According to r2SCAN+rVV10, a free-standing (110) film of 6 cation layers cut from tetragonal (P42/nmc) Hf0.5Zr0.5O2 (indexed on a 3.6 × 3.6 × 5.2 Å cell, Hf and Zr in alternate planes, with 1 × (O replaced by 2 F) on each face per 26 Å² cell) (remark: not checked against measurements; the bare film is only metastable; it may have no barrier to the lower form; only metastable) has an energy change from the bare film (per O replaced by 2 F, taking up HF and giving off H2O, negative if favorable) of -2.819 eV and a change in ionisation energy from the bare film (from the bulk band edge, mean of both faces) of 0.41 eV. According to PBEsol on r2SCAN+rVV10 geometries, a free-standing HfO2 slab (parent phase: tetragonal P42/nmc, orientation: (110), cation layers: 6) (indexed with a = 3.6 Å, b = 3.6 Å, c = 5.2 Å, coverage of 2 NH3 per 26 Å² on each surface) (remark: not checked against measurements; it may have no barrier to the lower form; the bare film was held to its symmetry; only metastable) has an energy change from the bare film (per NH3 taken up, negative if favorable) of -0.901 eV.